{"compound": "monoclinic hafnium oxide", "space_group": "P21/c", "system": "C-on-O substitution (C_O), on the O site with 4 Hf neighbours at a mean 2.20 Å, net spin 0 μB at charge 0 and 1 μB at charge -1", "method": "DD-r2SCAN", "remark": "one charge is never the lowest (negative U); a lower electronic state was found; one vibration describes it poorly; such values missed their lab check", "HR factor, q = 0, starting at the q = -1 geometry": 49, "effective phonon energy at charge 0, 0/-1 configuration coordinate [meV]": 38, "effective phonon energy at charge -1, 0/-1 configuration coordinate [meV]": 31}